First-principles data

When the gas-phase ion-pair formation e⁻ + Ir(EtCp)(cod) → Ir(cod)⁺ + EtCp⁻ + e⁻ (cod: 1,5-cyclooctadiene) is calculated with r2SCAN-D4//ωB97X-D3(BJ) (remark: not checked against measurements), the thermodynamic threshold (T = 0 K) is 9.02 eV. We ran PBE0-D3(BJ)//ωB97X-D3(BJ) on the gas-phase dissociative electron attachment e⁻ + Mg(NH2)(NEt2) → Mg(NEt2)⁻ + NH2 (remark: not checked against measurements) and found that its thermodynamic threshold (T = 0 K) is 2.42 eV. We ran B2GP-PLYP-D3(BJ)//ωB97X-D3(BJ) on loss of a neutral Ru atom on electron ionization of gaseous Ru(C₂H₄) to leave C₂H₄⁺ and 2 free electrons (remark: not checked against measurements; an atom's spin-orbit lowering may be too small) and found that its thermodynamic threshold (T = 0 K) is 11.83 eV. We ran B2GP-PLYP-D3(BJ)//ωB97X-D3(BJ) on the gas-phase dissociative electron attachment e⁻ + Mo(NtBu)Me → Mo(NtBu)⁻ + CH3 (remark: not checked against measurements; spin-contaminated) and found that its thermodynamic threshold (T = 0 K) is 2.21 eV. We ran ωB97M-V//ωB97X-D3(BJ) on the gas-phase dissociative electron attachment e⁻ + Mo(O)MeCl → MoOCl⁻ + CH3 (remark: not checked against measurements; a ground state's spin is unsure) and found that its thermodynamic threshold (T = 0 K) is 1.29 eV. When the gas-phase ion-pair formation e⁻ + Al(CF3)Cl → AlCl⁺ + CF3⁻ + e⁻ is calculated with ωB97M-V//ωB97X-D3(BJ) (remark: not checked against measurements), the thermodynamic threshold (T = 0 K) is 8.63 eV. When the gas-phase dissociative electron attachment e⁻ + MgEt2 → MgEt + C2H5⁻ is calculated with r2SCAN-D4//ωB97X-D3(BJ) (remark: not checked against measurements), the thermodynamic threshold (T = 0 K) is 2.46 eV. When the SiCl₂(NH₃) + Cl⁺ + 2e⁻ channel in the electron ionization of gas-phase SiCl₃(NH₃) is calculated with ωB97M-V//ωB97X-D3(BJ) (remark: not checked against measurements), the thermodynamic threshold (T = 0 K) is 15.18 eV.